First-principles data

| Crystal | System | Theory | Remark | Result |
|---|---|---|---|---|
| an N vacancy with added H near the interface of Al2SiO5 on GaN(0001) | 0.8 Å into the GaN from interface 2, the N face, (000-1), of GaN against Al2SiO5 | DFT (r2SCAN) | one site in one model; one charge is only metastable; the glass itself may hold the carrier; its depth differs with its charge; the same calculation in HSE06 missed its lab check | (0/-1) charge transition level above the VBM of GaN 3.14 eV |
| O_i near the SiO$_2$/GaN interfaces (polar faces of GaN) | 0.8 Å into the amorphous SiO2 from interface 1, the Ga face, (0001), of GaN against SiO2, bonded to 2 Ga + 1 Si at charge +1, bonded to 1 Ga + 1 Si at charge -2 | hybrid DFT (HSE06) | one site in one model; the defect moves or rebonds away from this site; this method missed its lab check | (+1/0) charge transition level above the VBM of GaN 0.44 eV; (+1/0) charge transition level below the CBM of GaN 2.77 eV; E(+1/0) − E$_V$, with E$_V$ of amorphous SiO$_2$ 1.48 eV; (+1/0) charge transition level below the CBM of amorphous SiO$_2$ 5.99 eV; (0/-2) charge transition level above the VBM of GaN 2.06 eV; (0/-2) charge transition level below the CBM of GaN 1.15 eV |
| Ga vacancy plus 2 H near the interface of Al$_2$O$_3$ on GaN(0001) | at a depth of 3.4 Å in GaN, measured from interface 1 between its Ga face (0001) and Al$_2$O$_3$ | DFT (r2SCAN) | one site in one model; a metastable level in HSE06; includes a wider rearrangement of the stack; the same calculation in HSE06 missed its lab check | (+2/+1) charge transition level above the VBM of GaN 1.21 eV; (+1/0) charge transition level above the VBM of GaN 0.02 eV |
| an N vacancy with added F near the interface of Si3N4 on the polar faces of GaN | 6.0 Å into the GaN from interface 2, the N face, (000-1), of GaN against Si3N4 | DFT (r2SCAN) | one site in one model; the same calculation in HSE06 missed its lab check | (+2/0) charge transition level above the VBM of GaN 2.02 eV |